Calculated properties

r2SCAN predicts that tetragonal Sc2Mg2Hf3Al13 (space group P4mm) has a magnetic moment of 0.00 μB per atom.
r²SCAN+rVV10 predicts that defect chalcopyrite HgIn2Te4 has a magnetic moment of 0.00 μB per atom.
r2SCAN predicts that tetragonal BaAc2ZnO5 (space group I4/mcm) has a magnetic moment of 0.00 μB per atom.
r2SCAN predicts that hexagonal Ba2PtO (space group P6_3/mmc) has a magnetic moment of 0.00 μB per atom.
r2SCAN gives hexagonal KNa2 (space group P6_3/mmc) a magnetic moment of 0.00 μB per atom.
r2SCAN gives scheelite-type SrZnF4 a magnetic moment of 0.00 μB per atom.
r²SCAN+rVV10 gives trigonal yttrium oxide fluoride (space group P-3m1) a magnetic moment of 0.00 μB per atom.
r2SCAN gives trigonal Nb2Pb2C (space group P-3m1) a magnetic moment of 0.00 μB per atom.
r2SCAN gives orthorhombic uranyl dichloride (space group Pnma) a magnetic moment of 0.00 μB per atom.
r²SCAN+rVV10 predicts that hexagonal KBeSb (space group P6_3/mmc) has a magnetic moment of 0.00 μB per atom.
r²SCAN+rVV10 predicts that CsCaP (space group R-3m) has a magnetic moment of 0.00 μB per atom.
r²SCAN+rVV10 gives K3Ag3Bi2 (space group R-3m) a magnetic moment of 0.00 μB per atom.
rev-vdW-DF2 gives monoclinic TlBaOBr (space group P2_1/m) a magnetic moment of 0.00 μB per atom.
PBE gives hexagonal BaPd5 (space group P6/mmm) a magnetic moment of 0.00 μB per atom.
r2SCAN predicts that tetragonal ThPt3B (space group P4mm) has a magnetic moment of 0.00 μB per atom.
r²SCAN+rVV10 predicts that monoclinic CrBrCl (space group Cm) has a magnetic moment of 0.00 μB per atom.